Computed values

Compound	Symmetry	Functional	Result
K3SrF5	Cmc21	r2SCAN+rVV10	calculated least direct gap 7.13 eV
ScWGe2	I4/mmm	r²SCAN	largest atomic moment 0.38 μB; magnetisation 0.00 T; size of the spin polarisation at Fermi level 0.00 %; lead of parallel spins over the best other order -6 meV per magnetic atom
Tb3ScFe8Si4C4	C2/c	r²SCAN	formation energy -0.41 eV/atom
ScIn3S6	Pm	r2SCAN+rVV10	formation energy -1.08 eV/atom
Sr2Co2O5	Pnma	r2SCAN+U	magnetic moment 0.00 μB/atom
Ni2Pd6Te	Cmmm	r²SCAN	volume 15.7 Å³/atom
SnGeTe2	Pm	r2SCAN+rVV10	formation energy -0.14 eV/atom
ScPtGe3As9	Pm	r2SCAN+rVV10	formation energy -0.27 eV/atom
InSnSiSb	Pc	r2SCAN+rVV10	density 5.11 g/cm³; energy above competing phases 50 meV/atom; cohesive energy 3.48 eV/atom; states at Fermi level 0.00 per eV per atom
HfTa2Sn3	Fmmm	r²SCAN	calculated band gap 0.00 eV
KLaV2O6	C2	r2SCAN+U	shear modulus 95 GPa; Young's modulus 242 GPa
hexagonal-diamond Ge	P63/mmc	r²SCAN	magnetic moment 0.00 μB/atom